crystal  case  functional  remark  result
amorphous mixed oxide of indium, gallium and zinc in the atomic proportions 5:1:6  In atom (neighbours O at 2.10, 2.13, 2.15, 2.17 and 2.20 Å; nearest metal In at 3.09 Å; 4.79 Å from the defect) at an O vacancy (charge +1; the missing O was bonded to 1 In and 3 Zn; nearest metals In at 1.6 Å, Zn at 2.0 Å, Zn at 2.2 Å, Zn at 2.6 Å and Zn at 3.0 Å)  LAK on r2SCAN geometries  a learned potential made the glass; this form is never the stable one in HSE06  s-orbital spin population in the atom's PAW sphere 0.001 electrons; atomic p spin population (PAW sphere) 0.001 electrons; d contribution to the atomic spin moment inside the PAW sphere 0.001 electrons
amorphous In-Ga-Zn oxide (In:Ga:Zn = 3:1:1)  In atom (neighbours O at 2.08, 2.10, 2.11, 2.16, 2.29 and 2.58 Å; nearest metal Zn at 2.92 Å; 4.84 Å from the defect) at an O vacancy (charge +1; the missing O was bonded to 3 In; nearest metals In at 1.9 Å, In at 2.1 Å, In at 2.7 Å, Zn at 3.2 Å and In at 3.6 Å)  HSE06 on r2SCAN geometries  a learned potential made the glass; this form is never the stable one in HSE06  s-orbital spin population in the atom's PAW sphere 0.001 electrons; atomic p spin population (PAW sphere) 0.001 electrons; d contribution to the atomic spin moment inside the PAW sphere 0.001 electrons
amorphous InGaZnO<sub>4</sub> cooled from the melt at 270 K/ps  O atom (neighbours Ga at 1.90 Å (which has 3 O), Zn at 1.98 Å (4 O), Zn at 2.02 Å (4 O), In at 2.15 Å (5 O); 2.28 Å from the defect) at an O vacancy (charge +1; the missing O was bonded to 1 In and 2 Ga; nearest metals Ga at 1.5 Å, Ga at 1.7 Å, In at 2.4 Å, In at 3.4 Å and In at 3.7 Å)  LAK on r2SCAN geometries  a learned potential made the glass; this form is never the stable one in HSE06  s-orbital spin population in the atom's PAW sphere 0.006 electrons; atomic p spin population (PAW sphere) 0.070 electrons
amorphous Ga-Zn oxide (Ga:Zn = 1:1)  Ga atom (neighbours O at 1.82, 1.83, 1.86 and 1.90 Å; nearest metal Ga at 3.10 Å; 4.42 Å from the defect) at an O vacancy holding one H (charge 0; as H on metal; the missing O was bonded to 2 Ga and 1 Zn; nearest metals Ga at 1.6 Å, Ga at 1.9 Å, Zn at 2.5 Å, Zn at 3.0 Å and Zn at 3.3 Å)  HSE06 on r2SCAN geometries  a learned potential made the glass; this form is never the stable one in HSE06  s-orbital spin population in the atom's PAW sphere 0.001 electrons; atomic p spin population (PAW sphere) 0.001 electrons; d contribution to the atomic spin moment inside the PAW sphere 0.001 electrons